Sr4Cr3O10 (I4/mmm), -0.8% biaxial strain parallel to (001) by CHGNet 0.3.0 (machine-learned potential) (remark: not the ground state) → atomic volume 12.5 Å^3/atom
In3S4 (P-43m) by DFT-PBEsol → incompressibility 28 GPa